DFT results

| Crystal | Space group | System | Method | Remark | Formation energy [eV per atom] |
|---|---|---|---|---|---|
| TlNbO4 | #65 | - | PBE | - | -1.85 |
| CoCuSn2 | #187 | - | PBEsol | - | -0.07 |
| Sn4Si3C | Pm | - | revTPSS | - | 0.19 |
| AlBSb2 | #160 | - | PET-OMAD-S (machine-learned potential) | - | 0.31 |
| MnNi7O8 | #225 | - | PBE+U | - | -1.32 |
| RuAu4 | R-3m | - | PBE | - | 0.20 |
| ZrSiC2 | #8 | - | PBEsol | - | 0.01 |
| Hf3Au4 | #148 | - | optB86b-vdW | doubtful: it includes the strain energy of another functional's geometry | -0.49 |
| Al3RhN | #221 | - | LDA | - | -0.63 |
| Rb6MnO4 | #186 | - | r²SCAN | not the ground state; doubtful: it includes the strain energy of another functional's geometry | -1.28 |
| CoNiCu | #107 | - | AM05 | - | 0.07 |
| WMoGe2Si2 | Cm | - | optB88-vdW | doubtful: it includes the strain energy of another functional's geometry | -0.08 |
| Th3In5 | #63 | - | r²SCAN | - | -0.49 |
| Na2CoCrO4 | #164 | - | PBEsol | doubtful: it includes the strain energy of another functional's geometry | -1.78 |
| Li2AgSn | #225 | - | r²SCAN | - | -0.28 |
| tantalum nickel sulfide (Ta2NiS5) | - | two-dimensional crystal | r²SCAN | - | -1.08 |